Calculated properties

Q: What does r2SCAN give for a Zn atom (neighbours O at 1.91, 1.92, 2.00 and 2.03 Å; nearest metal Ga at 2.77 Å; 3.78 Å from the defect) at interstitial H (charge +1; as a hydroxyl; nearest metals Ga at 2.3 Å, In at 2.7 Å, In at 2.7 Å, In at 2.9 Å and In at 2.9 Å) in non-crystalline In–Ga–Zn oxide with [In]:[Ga]:[Zn] = 3:1:2 (remark: such values missed their lab check; a learned potential made the glass; includes a lasting rearrangement of the glass; the sign means little, as η is near 1)?
A: The ⁶⁷Zn C_Q is -22.5 MHz and the electric-field-gradient (EFG) asymmetry η is 0.98.

Task: estimate the r2SCAN result for a Zn atom (bonded to 4 O; 3.22 Å from the defect) at interstitial H (charge -1; as a hydroxyl; nearest metals Zn at 2.3 Å, In at 2.5 Å, Zn at 2.5 Å, Zn at 2.7 Å and In at 3.0 Å) in amorphous In-Zn oxide (In:Zn = 1:1) (remark: not checked against measurements; a learned potential made the glass; it may ionize in a larger cell; metals trap two of the electrons, and in HSE06 such forms are almost never as stable as charge +1; includes a lasting rearrangement of the glass; without the cell's charged background, about 0.2 eV higher per unit of positive charge; with the core hole its sign may differ).
Answer: initial-state ΔBE(Zn 1s) vs. the Zn mean in the defect-free film -0.19 eV and initial-state zinc 1s core-electron binding energy minus that of the same atom without the defect 0.03 eV

Q: What does DD-PBE0 on HSE06 geometries give for Cu on Zn's site next to Ga on Zn's site in wurtzite ZnO in P63mc (charge +1, spin 1/2, about C1 symmetry, nucleus: Zn with 4 O at 1.96 to 1.99 Å, 3.17 Å from the atom with the most spin) (remark: the isotropic part lacks core polarization)?
A: The ⁶⁷Zn isotropic hyperfine interaction A_iso is -1.57 MHz and the ⁶⁷Zn dipolar hyperfine coupling T (A∥ = a_iso + 2T) is -0.22 MHz.

Task: estimate the harmonic transition-state theory on optB88-vdW//rev-vdW-DF2 result for the surface reaction CH3C(CH3)CH3(ad) → CH3C(CH2)CH3(ad) + H(ad) on the Si termination of tetragonal WSi2(112) in the presence of preadsorbed Si (14.5 atoms per nm²) (1.24 nm² of surface per periodic cell) (remark: the same calculation in rev-vdW-DF2 missed its lab check on clean surfaces' barriers; the surface itself rearranges; the layer rearranges into a lower form than its reference; an adsorbed state may be short-lived; the search may have missed a lower arrangement of the layer).
Answer: 200 °C forward rate constant, log10(k/s⁻¹) -3.6, 300 °C forward rate constant, log10(k/s⁻¹) -0.7 and 400 °C forward rate constant, log10(k/s⁻¹) 1.4

Task: estimate the PBEsol result for the band of the antisymmetric C-H stretch of CH3 bonded to Si (6 modes per cell) at the reacting site after the step SiMe3(NMe2) → SiMe3* + NMe2* on pristine Ag(111) slab (cell covering 1.2 square nanometres) (remark: the product may have lower forms).
Answer: average length of the bonds undergoing the stretching vibration 1.105 Å

Q: What does PBEsol on r2SCAN geometries give for La migration by the vacancy mechanism in RuSi in Pm-3m (on Ru's site, paired with a vacancy of Ru, rich limits set by the pure elements or spontaneous vacancies, ignoring other compounds) (remark: the same calculation in r2SCAN missed its lab check; an upper bound; diffusion in real samples may be far faster)?
A: The activation energy of diffusion with equilibrium vacancies, Ru-rich is 3.93 eV and the activation energy of diffusion with equilibrium vacancies, Si-rich is 3.01 eV.

Q: What does r2SCAN-D4//ωB97X-D3(BJ) give for an intermediate of the gas-phase ligand exchange VOCl3 + Al(N(CH3)2)3 → VO(N(CH3)2)Cl2 + Al(N(CH3)2)2Cl (on the singlet surface, new bonds made with the old ones still present) (remark: not checked against measurements)?
A: The 298 K enthalpy referenced to the isolated reactants is -126.6 kJ/mol.

Task: estimate the ωB97M-V/SMD//B3LYP-D4 result for the aqueous oxidation of the Si-H bond of SiH2(OH)-H by peracetic acid (3 further explicit waters, etchant at 1 mol/L, multistep oxidation) (remark: this method missed its lab check).
Answer: electronic complexation energy (reactant complex minus separated reactants) -30.1 kJ/mol, electronic energy of the first transition state (Si–O bond formation with 2 hydrogen transfers) with respect to the isolated reactants 19.3 kJ/mol, electronic energy of INT1 (adduct) relative to the isolated reactants 11.9 kJ/mol, Eel(TS2, 2 H transfers) − Eel(separated reactants) 12.6 kJ/mol, electronic energy of the second intermediate (adduct) relative to the isolated reactants -19.7 kJ/mol and electronic energy of the third transition state relative to the separated reactants (H-O forms, Si-H breaks, O-O breaks and 3 H transfers) 50.4 kJ/mol

Q: What does harmonic transition-state theory on RPBE//rev-vdW-DF2 give for the reaction Al(Me-amd)I* → AlI* + Me-amd* on Al-terminated Ni2Al3(10-11) (Me-amd: N,N'-dimethylacetamidinate)?
A: The 200 °C forward rate constant, log10(k/s⁻¹) is 8.2, the 300 °C forward rate constant, log10(k/s⁻¹) is 9.3, the 400 °C forward rate constant, log10(k/s⁻¹) is 10.0 and the base-10 logarithm of the per-site reverse rate constant in s⁻¹ at 300 °C and unit coverages is 2.6.

Q: What does HSE06 give for interstitial Pt in cubic Y2O3 in Ia-3 (in the lowest form on its migration path) (remark: a rival form or path lies close; not checked against measurements)?
A: The lowest diagonal component of the elastic dipole tensor in its principal axes, for charge state +2 and a Fermi level at the valence band edge (positive if it swells the crystal) is 4.1 eV, the middle of the three eigenvalues of the elastic dipole P, charge state q = +2, Fermi level pinned at the VBM, P > 0 for expansion is 9.5 eV and the maximum principal elastic dipole, charge +2, EF − E_VBM = 0 (positive for expansion) is 25.5 eV.

Q: What does HISS give for Si(i) in 3C-silicon carbide in F-43m, #216 (total spin moment of 0 μB in the +4 charge state and 1 μB in the +3 charge state) (remark: such values missed their lab check)?
A: The ΔE_rel at q = +4, initial geometry q = +3 is 0.16 eV, the mean number of phonons emitted (Huang–Rhys factor) on relaxing in charge state +4 from the charge +3 geometry is 1.7, the effective mode energy in charge state +4, one-dimensional +4/+3 configuration coordinate is 71 meV, the ΔE_rel at q = +3, initial geometry q = +4 is 0.14 eV, the mean number of phonons emitted (Huang–Rhys factor) on relaxing in charge state +3 from the charge +4 geometry is 1.6 and the effective mode energy in charge state +3, one-dimensional +4/+3 configuration coordinate is 62 meV.

Q: What does harmonic transition-state theory on r2SCAN+rVV10//rev-vdW-DF2 give for dissociation of adsorbed SiHOC(CH3)(CHC(CH3)(O)) into acac* and SiH* on Rh(100) (acac: acetylacetonate) (remark: the same calculation in rev-vdW-DF2 missed its lab check on barriers; the barrier may be too low, as DFT didn't follow the whole path)?
A: The 200 °C forward rate constant, log10(k/s⁻¹) is 7.8, the 300 °C forward rate constant, log10(k/s⁻¹) is 8.7, the 400 °C forward rate constant, log10(k/s⁻¹) is 9.3 and the base-10 logarithm of the per-site reverse rate constant in s⁻¹ at 300 °C and unit coverages is 5.3.

Q: What does LAK on r2SCAN geometries give for a Ga atom (bonded to 4 O; 3.49 Å from the defect) at interstitial H (charge -1; as H on metal; nearest metals Ga at 1.6 Å, Ga at 2.9 Å, In at 3.0 Å, Zn at 3.5 Å and Ga at 3.5 Å) in non-crystalline In–Ga–Zn oxide with [In]:[Ga]:[Zn] = 3:2:1 (remark: such values missed their lab check; a learned potential made the glass; usually not the lowest form at this charge)?
A: The nuclear quadrupole coupling constant C_Q of ⁷¹Ga is 18.2 MHz.

Q: What does PBEsol ΔSCF on r2SCAN+rVV10 geometries give for an O atom (in C11H10Co2O5; bonded to C) of the adsorbed product of the step CCTBA → CO* + C11H10Co2O5* (CCTBA dissociates at its Co-C bond) on pristine molybdenum (110) substrate (adsorbed at a surface density of 0.89 × 10¹⁴ per cm²) (remark: its lab check passed, but had no case like this; the product may have lower forms; a charge-transfer final state, so the main line may lie higher)?
A: The O 1s core-level binding energy (CLBE, Fermi-level reference, aligned to one measured peak) is 532.73 eV.

Task: estimate the DD-PBE0 on HSE06 geometries result for Al(Zr)-Al(Zr) in m-zirconia (charge -1, spin 1/2, about C1 symmetry, nucleus: Zr with 7 O at 2.09 to 2.25 Å, 3.42 Å from the atom with the most spin) (remark: this charge is never the stable one; the isotropic part lacks core polarization).
Answer: b(⁹¹Zr) (axial hf coupling, A∥ = a + 2b) -0.12 MHz

Q: What does CCSD(T)//ωB97X-D3(BJ) give for the appearance of Cl⁺ from gaseous SnCl4(PH3) under electron impact (co-products: SnCl3(PH3) + 2 e⁻) (remark: not checked against measurements)?
A: The Eth (thermochemical, 0 K) is 16.40 eV.